First-principles data

monoclinic PbZrO3 (100) surface (P21/c), 13.9-Å-thick slab
functional: DFT (r2SCAN)
electron affinity χ: 2.1 eV

tetragonal PtNi8 (100) surface (I4/mmm), 11.2-Å-thick slab
functional: hybrid DFT (HSE06)
remark: doubtful: it includes the strain energy of another functional's geometry
γ_surf: 1.4 J m-2

La3NiAl5 (P31m), Ge substituting for Al (9-fold site), 1 in 15
functional: DFT (r2SCAN)
energy of substitution: -1.1 eV

hexagonal CrN2 (P63/mmc), neutral O interstitial defect (O_i), 54-atom host supercell, N-rich regime
functional: DFT (r2SCAN)
remark: doubtful
formation energy: 5.4 eV